First-principles data

CuHgSBr (space group Pbam) by r2SCAN shifted to the HSE06 gap → theoretical onset above band gap 0.25 eV, onset of direct absorption at 10 per μm 2.82 eV, direct absorption at 589 nm 2.6 per μm, efficiency of an ideal solar cell 0.5 μm thick by direct absorption 23.4 %
Hg₂AsCl (space group No. 51) by r2SCAN+rVV10 shifted to the HSE06 gap → theoretical onset above band gap 0.39 eV, onset of direct absorption at 10 per μm 2.06 eV, efficiency of an ideal solar cell 0.5 μm thick by direct absorption 21.9 %
UI₃Br (space group No. 63) by r2SCAN+rVV10 shifted to the HSE06 gap → theoretical onset above band gap 0.44 eV, onset of direct absorption at 10 per μm 3.37 eV, direct absorption at 589 nm 0.00 per μm, efficiency of an ideal solar cell 0.5 μm thick by direct absorption 4.3 %
Y₆ReO₁₂ (space group No. 148) by r2SCAN shifted to the HSE06 gap → theoretical onset above band gap 0.13 eV, onset of direct absorption at 10 per μm 4.09 eV, direct absorption at 589 nm 0.00 per μm, efficiency of an ideal solar cell 0.5 μm thick by direct absorption 7.2 %